Relaxed structures from a DFT study of the reaction O-H* + ZnEt2 → O-ZnEt* + C2H6 (first ligand exchange) on hydroxylated monoclinic ZrO2(-111), with 4.5 bridging OH per nm²

They can include metastable forms, forms that only their symmetry keeps from distorting, and reference structures, such as a clean host or a free molecule. Many lattices were held, and may come from another functional. Learned potentials proposed many of the starting structures, and made any amorphous part.

A slab (2 C, 16 H, 78 O, 1 Zn and 36 Zr atoms), relaxed in r2SCAN+rVV10 with the first 45 atoms held:
133
Lattice="11.9703 0 0 -4.9808 11.1149 0 0 0 27.5" pbc="T T F"
H 0.136 2.003 6.001
H 6.455 5.707 6.001
H 0.808 9.414 6
H 7.439 2.711 6.131
H 1.79 6.416 6.131
H -3.862 10.115 6.135
O -0.314 2.757 6.399
O 6.005 6.461 6.4
O 0.357 10.167 6.4
O 7.946 3.331 6.665
O 2.297 7.037 6.664
O -3.355 10.739 6.665
O 10.665 0.424 7.316
O 5.014 4.129 7.315
O -0.636 7.834 7.316
O 4.149 0.677 7.63
O 8.146 0.699 7.563
Zr 9.684 2.355 7.648
O -1.501 4.382 7.631
O 2.496 4.404 7.561
Zr 4.033 6.059 7.648
O -3.155 8.109 7.562
O 4.819 8.087 7.63
Zr -1.617 9.764 7.647
Zr 3.741 2.632 8.046
Zr -1.91 6.337 8.046
Zr 4.411 10.042 8.046
Zr 6.226 0.108 8.101
Zr 0.575 3.813 8.1
Zr 6.894 7.518 8.101
O 1.751 2.014 8.175
O 8.07 5.719 8.178
O 2.42 9.424 8.178
Zr 0.501 0.4 8.405
Zr 6.821 4.106 8.405
Zr 1.17 7.811 8.405
O 5.89 2.14 8.743
O 0.24 5.845 8.743
O 6.559 9.55 8.743
O -0.659 2.231 9.026
O 5.661 5.936 9.027
O 0.01 9.641 9.027
O 8.57 3.07 9.241
O 2.919 6.775 9.241
O -2.731 10.48 9.241
O 3.799 3.017 9.989
O -1.852 6.718 9.991
O 4.469 10.431 9.987
O 6.687 0.197 10.319
O 1.036 3.901 10.32
O 7.353 7.605 10.317
O 0.24 0.318 10.547
O 6.564 4.023 10.547
O 0.911 7.724 10.548
Zr 5.563 2.033 10.843
Zr -0.089 5.736 10.848
Zr 6.231 9.441 10.845
O 4.249 0.465 11.006
O -1.403 4.168 11.013
O 4.912 7.872 11.005
Zr -0.28 2.34 11.181
Zr 6.035 6.049 11.172
Zr 0.385 9.753 11.172
Zr 8.62 3.561 11.263
Zr 2.967 7.261 11.265
Zr -2.683 10.969 11.258
O 9.745 1.727 11.433
O 4.091 5.432 11.427
O -1.556 9.136 11.422
Zr 8.424 0.159 11.585
Zr 2.772 3.861 11.59
Zr -2.876 7.572 11.586
O 1.785 1.875 11.886
O 8.095 5.587 11.888
O 2.438 9.287 11.889
O 7.306 2 12.114
O 1.65 5.696 12.118
O -3.998 9.404 12.099
O 4.545 2.884 12.439
O -1.11 6.587 12.45
O 5.183 10.265 12.439
O -0.202 2.857 13.204
O 6.099 6.564 13.2
O 0.436 10.25 13.204
O 9.007 3.679 13.397
O 3.337 7.363 13.397
O -2.288 11.072 13.378
O 8.093 0.052 13.697
O 2.451 3.748 13.699
O -3.194 7.473 13.697
Zr 1.554 1.753 14.031
Zr 7.852 5.503 14.028
Zr 2.186 9.191 14.026
O 0.227 0.196 14.148
Zr 7.771 2.094 14.325
O 6.602 3.897 14.256
Zr 2.118 5.784 14.331
O 0.937 7.583 14.268
Zr -3.54 9.514 14.33
Zr 4.616 3.268 14.376
Zr -1.051 6.975 14.391
Zr 5.249 10.676 14.374
O 9.845 1.531 14.769
Zr -1.344 3.55 14.775
O 4.192 5.228 14.798
Zr 4.963 7.25 14.793
O -1.457 8.933 14.843
Zr -0.692 10.951 14.796
O 5.862 1.503 14.874
O 0.196 5.185 14.887
O 6.512 8.94 14.914
O 3.36 1.775 15.107
O -2.325 5.477 15.127
O 3.982 9.163 15.11
O 0.408 2.504 15.8
O 6.713 6.285 15.768
O 1.061 9.986 15.772
O -2.799 10.673 15.924
O 8.67 3.134 16.037
O 3 6.841 16.038
H 0.914 3.157 16.301
H 7.219 6.924 16.284
H 1.577 10.633 16.267
H 8.222 3.885 16.444
H 2.546 7.597 16.431
Zn 0.947 0.24 17.049
H 9.864 0.869 17.134
H 5.11 10.255 17.487
C 10.17 0.152 17.903
C 11.585 0.455 18.413
H 9.427 0.216 18.707
H -0.335 1.479 18.797
H 6.858 10.909 19.249
